According to DFT (PBE), AlB2-type TaB2 has an E_form of -0.68 eV/atom. When it is measured, the formation enthalpy is -209.3 kJ/mol (298 K).
At the DFT-LDA level, MoC2 (P6222) shows an E_form of 1.17 eV/atom.
At the DFT (PBEsol) level, BaNiHfO4 (I4mm, #107) shows an E_form of -2.42 eV/atom.
At the r2SCAN meta-GGA level, B1 LiH shows an E_form of -0.46 eV/atom. When it is measured, the formation enthalpy is -90 kJ/mol (cubic).